Computed values

Q: What does PET-OMat-S (machine-learned potential) give for Cd substituting for Cu in CuNO3 in R-3c (1 in 8)?
A: The substitutional energy is -0.67 eV.

Task: estimate the MS-B86bl result for a Nb-for-Ge substitution in monoclinic Ag2GeTe3 in Cc (1 in 6) (remark: doubtful: it includes the strain energy of another functional's geometry).
Answer: substitutional energy 0.16 eV

Q: What does optB86b-vdW give for a Ta-for-W substitution in trigonal Ti2WSiC4 in P3m1 (1 in 4) (remark: doubtful: it includes the strain energy of another functional's geometry)?
A: The substitutional energy is -1.31 eV.

Task: estimate the GGA-PBEsol result for a Cu-for-Co substitution in B2 cobalt monoaluminide (1 in 16).
Answer: substitutional energy 1.08 eV

Q: What does SevenNet-0 (machine-learned potential) give for a Sb-for-Ge substitution in triclinic Pt3La3Ge in P-1 (1 in 4)?
A: The substitutional energy is -0.04 eV.

Task: estimate the GGA-PBEsol result for a Ni-for-Si substitution in tetragonal TiZr4ScSi4 in P4/m (1 in 16).
Answer: substitutional energy 1.59 eV

Task: estimate the PET-OMat-S (machine-learned potential) result for a Cu-for-Rh substitution in cubic Rh3Ti5 in Im-3m (1 in 12).
Answer: substitutional energy 1.56 eV

Q: What does rev-vdW-DF2 give for a Sc-for-Al substitution (6-fold site) in delta-Ni2Al3 (1 in 18) (remark: doubtful: it includes the strain energy of another functional's geometry)?
A: The substitutional energy is 0.71 eV.

Q: What does r²SCAN give for a Ge-for-Pb substitution in monoclinic Ti3PbO7 in P2_1/m (1 in 4)?
A: The substitutional energy is 0.81 eV.

Task: estimate the HSE result for a Ge-for-Bi substitution in tetragonal AlBiO3 in P4mm (1 in 8).
Answer: substitutional energy 1.22 eV

Q: What does r2SCAN+rVV10 give for As substituting for Zn (site 1 of 8) in ZnS in P3m1 (1 in 24) (remark: doubtful: it includes the strain energy of another functional's geometry)?
A: The substitutional energy is 4.33 eV.

Task: estimate the LDA result for a Ga-for-C substitution (site 3 of 4) in triclinic AgC4NH3I in P-1 (1 in 16) (remark: doubtful: it includes the strain energy of another functional's geometry).
Answer: substitutional energy 2.40 eV

Q: What does r2SCAN+SOC give for an Ag-for-Au substitution (8-fold site) in monoclinic Al2Au3Sr3 in P2_1/m (1 in 12) (remark: doubtful: it includes the strain energy of another functional's geometry)?
A: The substitutional energy is 1.18 eV.

Task: estimate the AM05 result for a Cd-for-Ga substitution in beta-silver gallate (1 in 8) (remark: doubtful: it includes the strain energy of another functional's geometry).
Answer: substitutional energy 3.33 eV

Q: What does optB88-vdW give for a W-for-Ti substitution (site 2 of 2) in orthorhombic Ti3NTe in Cmcm (1 in 18) (remark: doubtful: it includes the strain energy of another functional's geometry)?
A: The substitutional energy is 2.20 eV.

Q: What does LDA give for an As-for-Te substitution in cubic magnesium telluride (MgTe) in F-43m (1 in 16) (remark: doubtful: it includes the strain energy of another functional's geometry)?
A: The substitutional energy is 2.06 eV.

Task: estimate the r²SCAN result for a Hf-for-Sc substitution in rhombohedral NiRu3Sc2 in R-3m (1 in 8).
Answer: substitutional energy 0.11 eV

Q: What does SG4 give for Cl substituting for F (3-fold site) in LiSr3Be3B3O9F4 in R3m (1 in 8)?
A: The substitutional energy is 4.19 eV.

Q: What does GGA-PBEsol give for a P-for-C substitution in tetragonal Mo2SrSi2C in P4/mmm (1 in 4)?
A: The substitutional energy is 0.14 eV.

Task: estimate the r2SCAN-L result for a W-for-Mo substitution in trigonal Al6Cu2Mo in P-3m1 (1 in 4) (remark: doubtful: it includes the strain energy of another functional's geometry).
Answer: substitutional energy 0.65 eV

Q: What does MACE-MPA-0 (machine-learned potential) give for Zr substituting for Ta (site 1 of 2) in LaYTa2O8 in C2 (1 in 4)?
A: The substitutional energy is 0.69 eV.

Q: What does r2SCAN+rVV10 give for a Si-for-Al substitution in tetragonal dicesium pentafluoroaluminate (Cs2AlF5) in P4/mmm (1 in 4)?
A: The substitutional energy is 4.38 eV.

Q: What does optB88-vdW give for a Na-for-Ni substitution in CaF2-type nickel disilicide (1 in 8) (remark: doubtful: it includes the strain energy of another functional's geometry)?
A: The substitutional energy is 3.99 eV.

Task: estimate the HSE result for Hf substituting for Ni in wolframite-type NiMoO4 in P2/c (1 in 4) (remark: not the ground state; doubtful: it includes the strain energy of another functional's geometry).
Answer: substitutional energy -5.04 eV

Task: estimate the r²SCAN result for a Se-for-P substitution (site 2 of 3) in monoclinic In6P3AsSb2 in Pm (1 in 6) (remark: doubtful).
Answer: substitutional energy -0.17 eV

Q: What does GGA-PBEsol give for an Al-for-In substitution in GaInO3 II (1 in 8)?
A: The substitutional energy is -2.88 eV.

Q: What does r2SCAN+D3(BJ) give for an Al-for-Ti substitution in monoclinic titanium trisulphide (TiS3) in P2_1/m (1 in 8)?
A: The substitutional energy is 2.86 eV.

Task: estimate the r²SCAN result for an Al-for-In substitution in tetragonal InPt2La2 in P4/mbm (1 in 6).
Answer: substitutional energy 0.50 eV

Task: estimate the MACE-MPA-0+D3(BJ) (machine-learned potential) result for a Re-for-Sr substitution (9-fold site) in Ruddlesden–Popper Ti2Sr3O7 (1 in 12).
Answer: substitutional energy 7.98 eV

Task: estimate the N12 result for a S-for-O substitution (3-fold site) in orthorhombic Nb2Ti2SrO6 in Cmmm (1 in 18) (remark: doubtful: it includes the strain energy of another functional's geometry).
Answer: substitutional energy 3.25 eV

Q: What does GGA-PBEsol give for a Fe-for-Pd substitution in tetragonal Cu3AuPd2 in P4/mmm (1 in 8)?
A: The substitutional energy is 1.11 eV.

Q: What does MACE-MPA-0+D3(BJ) (machine-learned potential) give for a N-for-C substitution (next to 3 Hf and 3 Ti) in trigonal Ti3HfC2Se2 in P3m1 (1 in 8)?
A: The substitutional energy is -1.59 eV.